First-principles data

formula & space group & case & functional & remark & ¹⁹F isotropic hfc constant [MHz] & anisotropic ¹⁹F hyperfine constant b (A∥ = a + 2b) [MHz] \\
\hline
theta-Al$_{2}$O$_{3}$ & - & F at the O position next to N at the O position, charge -1, spin 1/2, on the O site with 3 Al at a mean 1.83 Å and the O site with 4 Al at a mean 1.93 Å, about C1 symmetry, nucleus: F with 2 Al at 1.82 to 1.89 Å, part of the defect, 1.82 Å from the atom with the most spin & PBEsol on HSE06 geometries & this charge is never the stable one; in a test radical the isotropic part was over 25% off the all-electron value & 949 & 42.3 \\
HfO$_{2}$ & Pca2$_{1}$ & F at the O position next to Sr at the Hf position, charge 0, spin 1/2, on the O site with 3 Hf at a mean 2.10 Å, about C1 symmetry, nucleus: F with 2 Hf at 2.09 to 2.18 Å and 1 Sr at 2.44 Å, part of the defect, 3.4 Å from the atom with the most spin & HSE06 hybrid DFT & this charge is never the stable one; the electron may be partly the host's own; in a test radical the isotropic part was over 25% off the all-electron value & -0.32 & 1.28 \\